tetragonal VFe5Co4 (No. 123)
functional: PET-OMat-S (machine-learned potential)
remark: without LO-TO splitting
maximum zone-center phonon frequency (no LO-TO splitting): 285 cm-1

wurtzite MgS (P63mc)
functional: DFT-PBE
mass density: 2.026 g/cc
average nearest-neighbor distance: 2.465 Å
lattice parameter along the a axis: 4.054 Å
unit-cell edge length c: 6.492 Å
average Mg-site bond length (4 nearest neighbors): 2.467 Å
lab value: MgS (Fm-3m): density 2.68 g/cm³ (pycnometry)

monoclinic Sn2HfRuO6 (No. 12)
functional: DFT-PBE
magnetic moment: 0.20 Bohr magnetons per atom

LuYAl2O6 (R32)
functional: DFT-PBE
harmonic mean of the directional hole effective masses: 0.914 m_0